First-principles data

compound	space group	case	theory	remark	result
C<sub>3</sub>S<sub>2</sub>	Cmce	-	rev-vdW-DF2	-	hole mass (harmonic mean over directions) 0.811 m_e
C<sub>2</sub>H<sub>2</sub>N<sub>2</sub>O	Pnma	-	r²SCAN+rVV10	-	hole mass (harmonic mean over directions) 3.549 m_e
Yb<sub>2</sub>O<sub>2</sub>S	P-3m1	-	DFT-PBEsol	4f levels left out	hole mass (harmonic mean over directions) 0.871 m_e
half-Heusler TiNiGe	F-43m	-	DFT (LDA)	-	hole mass (harmonic mean over directions) 0.884 m_e; shear modulus (Hill average) 96.27 GPa; Young's modulus (Hill average) 244.2 GPa; elastic constant C11 288.0 GPa; elastic constant C12 119.3 GPa
PbMgSe<sub>2</sub>	Cm	-	DFT-r2SCAN	-	hole mass (harmonic mean over directions) 0.636 m_e; energy relative to the C2/m order -10.64 meV/atom
Th3P4-type Hf<sub>3</sub>N<sub>4</sub>	-	[111] axis strained uniaxially by +2.4%	DFT-PBEsol	-	hole mass (harmonic mean over directions) 0.548 m_e; energy relative to the unstrained cell 6.240 meV/atom; uniaxial stress, positive in tension 7.610 GPa
BiMoN<sub>3</sub>	Ama2	-	SCAN	-	hole mass (harmonic mean over directions) 0.445 m_e
Al8PAs3Sb4	C2	-0.75% uniaxial strain along [010]	DFT-PBEsol	-	hole mass (harmonic mean over directions) 0.229 m_e